Compound & Symmetry & Case & expt. & Functional & Lowest Γ-point phonon frequency excluding acoustic modes (imaginary reported as negative) [1/cm] & Mean high-frequency relative permittivity & Long-wavelength index of refraction (isotropic average) \\
\hline
NaNO2 & Imm2 & -1.6% uniaxial strain along [001] & unstrained NaNO2 (Imm2): refractive index 1.651 (single crystal, greatest principal value, typical value) & PBEsol & 129.7 & 2.289 & 1.513 \\